First-principles data

Task: estimate the RPBE//rev-vdW-DF2 result for Ru(C6H6)(ads) → Ru(ads) + C6H6(ads) on Ru(0001) (remark: DFT didn't follow the whole path).
Answer: activation energy (E_a) relative to the adsorbed reactant state 1.38 eV

Q: What does rev-vdW-DF2 give for Mo(OH)F4* → MoOF4* + H* on Mo(110) (remark: this method missed its lab check)?
A: The activation energy (E_a) relative to the adsorbed reactant state is 0.92 eV.